Simulation summary

| formula | case | functional | QP band gap E$_g$ (G0W0 on r2SCAN+U, with SOC) [eV] | spin splitting of the conduction band edge (G0W0 on r2SCAN+U with SOC) [eV] |
|---|---|---|---|---|
| cubic spinel cobalt ferrite | start: r²SCAN+U | G₀W₀@r2SCAN+U with spin-orbit coupling | 1.77 | 2.13 |